First-principles data

1. Ge3 O8 Ti1 [C222]: hybrid DFT (HSE06) energy of mixing from TiO2 and GeO2 in the I41/amd structure 17.41 meV/atom
2. TiGeO4 [I-4m2]: hybrid DFT (HSE06) (remark: doubtful: it includes the strain energy of another functional's geometry) energy of mixing from TiO2 and GeO2 in the I41/amd structure 16.84 meV/atom